Computed values

Task: estimate the HSE result for a (111) slab of BaCF in C2/m (outermost layer F, subsurface Ba, from the bulk band edges).
Answer: conduction band minimum below the vacuum level 1.00 eV

Task: estimate the r²SCAN result for a (010) slab of Zn4MnS5 in Cm (outermost layer Zn4MnS5, subsurface Zn4MnS5, from the bulk band edges).
Answer: conduction band minimum below the vacuum level 3.54 eV

Q: What does r²SCAN give for a (001) slab of Nb2P4O15 in P21 (outermost layer O, subsurface O, O, O and Nb, from the bulk band edges)?
A: The conduction band minimum below the vacuum level is 4.74 eV.

Task: estimate the HSE result for a (01-12) slab of skutterudite Rh2Ge3Se3 (outermost layer 2 Ge, subsurface 2 Se, from the bulk band edges).
Answer: conduction band minimum below the vacuum level 3.81 eV

Q: What does HSE give for a (101) slab of FeSnF6 in P-1 (outermost layer F, subsurface 2 F, from the bulk band edges)?
A: The conduction band minimum below the vacuum level is 4.74 eV.

Q: What does r2SCAN+U give for a (010) slab of Fe11O12 in P-1 (outermost layer 0.5 Fe (out of Fe4O3), subsurface Fe3O4, Fe4O3 and O, from the bulk band edges)?
A: The conduction band minimum below the vacuum level is 2.86 eV.

Task: estimate the HSE result for a (10-1) slab of BiAl(BO3)2 in C2 (outermost layer O, subsurface O, from the bulk band edges).
Answer: conduction band minimum below the vacuum level 3.69 eV

Q: What does HSE give for a (001) slab of weberite-type La3TaO7 (outermost layer La2O3, subsurface 2 O, from the bulk band edges)?
A: The conduction band minimum below the vacuum level is -0.38 eV.

Task: estimate the HSE result for a (012) slab of Ge2SeS in Pmc21 (outermost layer S, subsurface Se and Ge, from the bulk band edges).
Answer: conduction band minimum below the vacuum level 4.04 eV

Q: What does r2SCAN+U give for a (110) slab of Mg2NiTa2O8 in C2/c (outermost layer O, subsurface O, from the bulk band edges)?
A: The conduction band minimum below the vacuum level is 3.29 eV.

Task: estimate the HSE result for a (011) slab of AgPdRhO4 in Imma (outermost layer a half-occupied layer of Pd, subsurface Ag, from the bulk band edges).
Answer: conduction band minimum below the vacuum level 3.94 eV

Task: estimate the r²SCAN result for the (10-14) surface of rhombohedral LaAlO3 in R-3c (ending in O over LaAlO, from the bulk band edges).
Answer: conduction band minimum below the vacuum level 2.39 eV